DFT results

[r2SCAN+rVV10] cubic Ag(100)/orthorhombic GeS(100), coincidence cell 2 (remark: this method failed a lab check: work of separation): interfacial work of separation = 0.927 J m-2
[r2SCAN+rVV10] cubic Co2FeAl(110)/tetragonal AgIn5Se8(001) (remark: this method failed a lab check: work of separation): interfacial work of separation = 1.56 J m-2
[r2SCAN+rVV10] Fm-3m MgO(100) on R-3m RbLuO2(0001): interfacial work of separation = 0.189 J m-2, shortest interatomic distance across the interface = 3.64 Å, interfacial dipole energy = 0.301 eV
[r2SCAN+rVV10] orthorhombic Cu3Al(021)/orthorhombic ScGe2(010): interfacial work of separation = 2.65 J m-2, shortest interatomic distance across the interface = 2.36 Å, contact potential across the interface = -0.362 eV